First-principles data

r2SCAN+rVV10 predicts that the reaction Ti-O + HCl → Ti-Cl + H-O of one molecule with one Ti-O bond in amorphous TiO2 (at one 2.02 Å bond picked as typical, with the attacked Ti bonded to 6 O, and the leaving O to 3 Ti at angles of 101° and 138° to the bond, before the molecule comes) (remark: a learned potential made the glass) has a Bader charge on the attacked Ti atom of 2.34 e and a q_Bader(leaving O) of -1.18 e.
r2SCAN+rVV10 gives the reaction Ti-O + NH3 → Ti-NH2 + H-O of one molecule with one Ti-O bond in a-TiSi2O6 (at one 1.82 Å bond picked for a low transition state, with the attacked Ti bonded to 6 O, and the leaving O to 1 Si and 1 Ti at an angle of 140° to the bond, in the product) (remark: a learned potential made the glass; other bonds change too; the attacked bond doesn't fully break) a Bader charge on the attacked Ti atom of 2.27 e, a q_Bader(leaving O) of -1.46 e, a Bader charge q of the N from the incoming molecule of -1.36 e and an AIM charge on the hydrogen atom being transferred of 0.69 e.